monoclinic Bi1 Cs1 N1 [C2/m, No. 12], (110) facet, 9.2 Å thick layer | r2SCAN+SOC | calculated electronic band gap 0.00 eV
BaRh2In5 [Immm], (010) surface, 15.6 Å film | PBEsol | calculated electronic band gap 0.00 eV
rhombohedral Bi1 Sb1 Se1 Te2 [R-3m, No. 166], two-dimensional structure, 1L nanosheet | HISS+SOC (remark: doubtful) | electron affinity χ 4.88 eV
WMo3S6Se2 [Imm2], neutral H interstitial, 24-atom cell | r2SCAN+D3(BJ) (remark: doubtful) | net magnetic moment of the simulation cell (spin only) 0.123 μB | maximum local spin moment 0.043 μB
rhombohedral Bi2 O6 Pb1 Sn1 [R3, No. 146] | PBEsol (remark: doubtful) | direction-averaged hole mass m_h (harmonic mean) 3.243 m0
monoclinic Hf3 S4 Se6 Zr2 [Cm, No. 8], two-dimensional structure, N = 2 layers | sX-LDA | calculated direct gap E_g,dir 1.006 eV
monoclinic N4 Si2 Sn1 [P2_1/m, No. 11] | PBEsol | direction-averaged hole mass m_h (harmonic mean) 1.286 m0 | G_Hill 66.36 GPa | aggregate Young's modulus Y (VRH) 178.7 GPa | highest phonon frequency at q = 0 for the cell used in the calculation 1010 cm⁻¹ | isotropic Poisson ratio (VRH) 0.347 | empirically predicted hardness H_V 10.02 GPa
YPtSi2 [P21/m], neutral Pt-on-Si antisite (3-fold site), 32-atom cell | PBEsol | N(E) within ~0.4 eV of E_F 0.350 states/eV per atom
Mg2Cd4S4TeSe [Cm] | LDA | direction-averaged hole mass m_h (harmonic mean) 0.326 m0
tetragonal Ni1 V2 W1 [P4/mmm, No. 123] | HSE12 (remark: doubtful: the cells may be in different spin or electronic states, so their differences needn't come from the stated change) | volume per atom 13.1 Å3/atom
SrCrO4 [I41/a], Mo substituting for Cr, 1 in 4 | r2SCAN+rVV10 | energy of substitution -1.23 eV
tetragonal Hf2 Si2 W1 [P4/mbm, No. 127], (100) facet, 13.2 Å thick layer | MS-PBEl | E_vac − E_F 3.99 eV
MoVTe4 [Cm], sheet, 2 layers | HSE06+D3(BJ) | N(E) within ~0.2 eV of E_F 0.339 states/eV per atom
trigonal C3 Cr2 Ta4 [P3m1, No. 156], W_Ta (site 4 of 4), site fraction 1/16 | WC | N(E) within ~0.4 eV of E_F 0.448 states/eV per atom
cubic Mn1 Mo1 V2 [F-43m, No. 216] | r²SCAN | length of lattice vector a 5.923 Å | D_calc 8.079 g/cm³ | mean NN distance 2.565 Å | separation of the closest pair of atoms 2.565 Å
MnNi3Zn2 [P-3m1] | r²SCAN (remark: without LO-TO splitting) | highest Γ-point phonon frequency 268 cm⁻¹